compound & symmetry & system & theory & remark & static permittivity & measured \\
\hline
ordered Ga$_{0.5}$Al$_{0.5}$N & R3m & under biaxial strain of +1% in the (10$\bar{1}$0) plane & r2SCAN meta-GGA & - & 9.0 & - \\
K6OTe2 & Fm-3m & - & r²SCAN+D3(BJ)-ATM & - & 8.1 & - \\
FrK$_{3}$Br$_{4}$ & Cmmm & - & DFT (PBEsol) & - & 6.3 & - \\
Sb$_{2}$O$_{5}$ (diantimony pentoxide) & Fdd2 & under biaxial strain of -2% in the (001) plane & DFT (PBEsol) & - & 9.9 & Sb2O5 (phase not stated): static permittivity = 20 (anodic passive film on the metal) \\
LiBa4AgC2O10 & I-42m & - & r2SCAN meta-GGA & - & 15.7 & - \\
LiAgS & Cmme & - & r2SCAN meta-GGA & - & 8.2 & - \\
KLi$_{2}$F$_{3}$ & I4/mmm & - & DFT (PBEsol) & - & 9.4 & - \\
LiAg2NbS4 & P-42m & - & DFT (PBEsol) & - & 5.0 & - \\
InCdGaF$_{6}$ & P312 & under biaxial strain of +1.2% in the (0001) plane & DFT (PBEsol) & - & 11.4 & - \\
Zn3BiI3 & Pm & - & r2SCAN meta-GGA & doubtful & 10.6 & - \\
CaCu$_{2}$SiSe$_{2}$Te$_{2}$ & C2 & - & DFT (PBEsol) & doubtful: it relaxed to a cell whose proportions differ from the given one's by over 8% & 16.5 & - \\
2H-silver aluminium oxide & - & under biaxial strain of +0.75% in the (11$\bar{2}$0) plane & r²SCAN+D3(BJ) & - & 10.1 & - \\
Mg$_{3}$Y$_{2}$O$_{6}$ & R3m & - & r2SCAN meta-GGA & - & 11.9 & - \\
BeLi$_{2}$Br$_{4}$ & I$\bar{4}$2m & - & r2SCAN meta-GGA & - & 4.6 & - \\
Ca$_{2}$ZnO$_{2}$Br$_{2}$ & C2/m & - & DFT (PBEsol) & - & 14.6 & - \\
GaAlS$_{2}$Se & Cm & under biaxial strain of +1% in the (100) plane, other dimensions fixed & SG4 & - & 9.4 & - \\